With r²SCAN with HSE06 band edges, we obtain for a Sr self-interstitial in SrSc2F8 (C2/m) (in the growth regime where the defect forms most readily) (remark: further charges may be stable) a formation energy (E_F = E_g/2) of 0.18 eV.
Calculations on F on the Se site in In6Se7 (P2_1/m) (Wyckoff position 2e (0.16, 0.25, 0.49), at the chemical potential limit most favorable to the defect) with r²SCAN+rVV10 with HSE06 band edges yield a formation energy (E_F = E_g/2) of 0.51 eV.
With r²SCAN with HSE06 band edges, we obtain for O on P's site in B6P (R-3m) (in the growth that favours it most) a formation energy (E_F = E_g/2) of 3.04 eV.
With r²SCAN+rVV10 with HSE06 band edges, we obtain for Br on the Se site in Te2Se (P6_3mc) (in the growth regime where the defect forms most readily) a formation energy (E_F = E_g/2) of 0.46 eV.
With r²SCAN+rVV10 with HSE06 band edges, we obtain for Ce on the In site in CuAu-I ordered InGaAs2 (P-4m2) (in the growth regime where the defect forms most readily) a formation energy (E_F = E_g/2) of 2.45 eV.
Calculations on a vacant S site in NbS3 (P2_1/c) (Wyckoff position 4e (0.38, 0.16, 0.59), at the chemical potential limit most favorable to the defect) with r²SCAN+rVV10 with HSE06 band edges (remark: further charges may be stable) yield a formation energy (E_F = E_g/2) of 0.71 eV.
With r²SCAN+rVV10 with HSE06 band edges, we obtain for a vacant O site in C9H8O4S (P-1) (chemical potentials from equilibrium with the compound's decomposition products, position 2i, (x, y, z) = (0.24, 0.61, 0.89)) a formation energy (E_F = E_g/2) of 0.91 eV.
Calculations on a vacant Hf site in Li2HfO3 (C2/c) (in the growth regime where the defect forms most readily) with r²SCAN with HSE06 band edges yield a formation energy (E_F = E_g/2) of 1.36 eV.